First-principles data

## YAsP4 (P2_1/m)
r2SCAN results
highest polar longitudinal frequency: 472 cm-1

## lacunar spinel Mo4AlS8 (F-43m)
r²SCAN and HSE06 results
highest polar longitudinal frequency: 469 cm-1

## Ca5Ge2N6 (C2/c)
r2SCAN results
highest polar longitudinal frequency: 811 cm-1

## beta-HgB4O7
r2SCAN results
highest polar longitudinal frequency: 1310 cm-1

## AlAgGeSe4 (I-4)
r²SCAN and r²SCAN+rVV10 results
highest polar longitudinal frequency: 374 cm-1

## Mg2P2Se6 (R-3)
r²SCAN and r²SCAN+rVV10 results
highest polar longitudinal frequency: 457 cm-1

## Al4ZnO7 (C2/c)
r2SCAN results
highest polar longitudinal frequency: 975 cm-1

## CoF3 (C2/c)
r²SCAN+U and HSE06 results
highest polar longitudinal frequency: 690 cm-1

## RbFe3(SeO4)2(OH)6 (R-3m)
r²SCAN+U and HSE06 results
highest polar longitudinal frequency: 3618 cm-1

## SrCrSeO6 (C2)
r²SCAN and HSE06 results
highest polar longitudinal frequency: 769 cm-1

## CaPF7 (P-1)
r2SCAN results
highest polar longitudinal frequency: 965 cm-1

## SnZnF4 (P-1)
r2SCAN results
highest polar longitudinal frequency: 503 cm-1